DFT results

Task: estimate the SevenNet-l3i5 (machine-learned potential) result for MnRuAs in P-62m (-1.5% biaxial strain in the (0001) plane).
Answer: strain energy per atom 4.295 meV atom⁻¹ and average in-plane stress (tensile positive) -3.239 GPa

Task: estimate the r2SCAN meta-GGA result for ordered Mg0.75Zn0.25S in Pm-3m.
Answer: atomic volume 17.3 A^3/atom

Q: What does DFT (PBE) give for cubic CuRh2O4 (under an applied pressure of 9 GPa) (remark: doubtful: the average over energy may be far from the value at the Fermi level itself, and can even change the other way)?
A: The N(E) within ~0.4 eV of EF is 0.593 states/eV per atom and the spin polarisation of the electronic states near the Fermi level is -46.49 %.

Q: What does r2SCAN+rVV10 give for HfTa2Fe in P4/mmm?
A: The N(E) within ~0.2 eV of EF is 0.755 states/eV per atom, the ⟨vF⟩ is 4.266 10⁵ m/s, the spin polarisation of the electronic states near the Fermi level is -2.44 % and the largest local magnetic moment (spin contribution) is 1.435 μB.